We ran rev-vdW-DF2//r²SCAN+rVV10 on the reaction SH* → S* + H* (decomposition of an adsorbed fragment; the group's H moves to a surface Si atom that is two bonds from its site, and its S atom bonds to a surface Si atom that is two bonds from its site) at the two atoms of one dimer (Si-SH and Si-H) on otherwise clean Si(001)-2×1 (2.36 nm² cell) (remark: not checked against measurements) and found that its ΔE to the best-site product found is -0.53 eV. When the gas-phase reaction Zr(nBu)Cl3 → ZrCl3 + nBu is calculated with PBE0-D3(BJ) (remark: not checked against measurements), the BDE_298 is 275.1 kJ/mol and the reaction entropy at 298 K and 1 bar is 186 J/(mol K). We ran optB88-vdW//rev-vdW-DF2 on *Mo(NH2)Cl4 → *MoCl4 + *NH2 on β-Mo2N(001) (Mo/N-terminated) (remark: this method puts whole depositions too far uphill) and found that its reaction energy at infinite separation of the adsorbed species is -0.35 eV. We ran PBEsol ΔSCF on r²SCAN+rVV10 geometries on a C atom (in C10H25HfN2O; bonded to 2 H, N and C; one of 2 alike) of the adsorbed product of the step O-Hf(NEtMe)3* + tBuOH → O-Hf(NEtMe)2(OtBu)* + HNEtMe (earlier: Hf(NEtMe)4 binds at O-H and loses NEtMe as HNEtMe) on α-cristobalite SiO2(101) with 4.9 single silanols per nm² (coverage 0.61 per nm²) (remark: its lab check passed, but had no case like this; the product may have lower forms) and found that its BE(C 1s) relative to E_vac of the surface prior to adsorption (single-line experimental calibration) is 290.56 eV. We ran r²SCAN-D4//ωB97X-D3(BJ) on BCl3 + SiCl3 → BCl2 + SiCl4 (abstraction, gas phase) and found that its enthalpy change of the reaction at 298 K is 38.6 kJ/mol. We ran LAK on r²SCAN geometries on a Ga atom (bonded to 4 O at 1.80 to 1.93 Å) in amorphous InGaZnO4 of low density (4.75 g/cm³) (defect-free, quenched sample 2) (remark: such values missed their lab check; a learned potential made the glass) and found that its C_Q(⁷¹Ga) is 24.8 MHz. We ran HSE06 on interstitial H near the interface of Al2O3 on As-terminated In0.5Ga0.5As(001) (1.6 Å into the In0.5Ga0.5As from interface 2, the lower As-terminated (001) face of In0.5Ga0.5As against Al2O3, bonded to 1 As at charge +1, bonded to 1 As at charge -1) (remark: one site in one model; one charge is only metastable; its depth differs with its charge; this method missed its lab check) and found that its Fermi level position above the In0.5Ga0.5As VBM where the stable charge state changes between +1 and -1 is 0.56 eV, its trap level (+1/-1) below E_C of In0.5Ga0.5As is -0.04 eV, its thermodynamic charge-state transition energy (+1/-1) measured from the valence band top of amorphous Al2O3 is 4.14 eV and its thermodynamic transition level (+1/-1), energy below the conduction band minimum of amorphous Al2O3 is 1.29 eV. We ran r2SCAN on an N vacancy near the interface of a SiO2 layer on top of Si3N4 (d = 6.2 Å from interface 2 into a-Si3N4, local coordination 3 × Si) (remark: one site in one model; shallow levels aren't counted; a nearby site is lower; a lower state of another sort isn't counted) and found that its stable charge state at the VBM of amorphous Si3N4 is 1 e and its equilibrium defect charge in the n-type limit, E_F = E_C of amorphous Si3N4 is -3 e. When an interstitial oxygen atom in orthorhombic silicon carbodiimide nitride in Aea2 is calculated with DD-RSH-CAM (remark: this charge state isn't settled), the minimum O–N interatomic distance in charge state +1 is 1.30 Å, the minimum O–N interatomic distance in charge state 0 is 1.44 Å and the minimum O–Si interatomic distance in charge state -2 is 1.66 Å. When the fourth intermediate in the aqueous cleavage of the Si-N bond of SiF3-N(SiH3)2 (a cluster model of silicon nitride) by F⁻ with NH4⁺ (3 further explicit waters, etchant at 1 mol/L, its parts already together, associative path; at this point: adduct) is calculated with B3LYP-D4/C-PCM, the interatomic distance r(Si-N) for the bond to the departing group is 2.051 Å, the length of the new Si-O bond is 1.736 Å and the ∠(new ligand–central atom–leaving group) is 90 deg. We ran r²SCAN+rVV10 on (Zn, Si)-codoped w-AlN with Zn on 8.33% and Si on 8.33% of cation sites ((0001) film, biaxial strain ε = -3%, one Al40Zn4Si4N48 quasirandom cell, no domain walls) (remark: not checked against measurements) and found that its 33 component of the piezoelectric stress tensor e is 0.92 C/m², its 31 component of the piezoelectric stress tensor e is -0.76 C/m², its 15 component of the piezoelectric stress tensor e is -0.53 C/m² and its effective piezoelectric stress coefficient e31,f of a clamped film is -0.99 C/m². We ran PBE0-D3(BJ)//ωB97X-D3(BJ) on the post-reaction complex of the ligand exchange MoOCl3 + Al(CH3)3 → MoO(CH3)Cl2 + Al(CH3)2Cl in the gas phase (calculated as a doublet) (remark: not checked against measurements) and found that its ΔH_298 with respect to the isolated reactants is -181.4 kJ/mol.